Crystal  Case  Functional  Remark  E<sub>B</sub>(Zn 2p3/2) (adsorbate-free surface E<sub>vac</sub> = 0, calibrated to one experimental line) [eV]
bare wurtzite ZnO(10-10)  surface Zn atom (bonded to H and 3 O; level with the adsorbate-free surface's top heavy atom) beside reacted Si2H6 (split into H4Si2 (on O and Zn) and 2 × H (on Zn)), coverage 0.75 per nm²  r²SCAN ΔSCF on r²SCAN+rVV10 geometries  its lab check passed, but had no case like this; its calibration, in a metal, may not carry over; other products may be lower  1026.44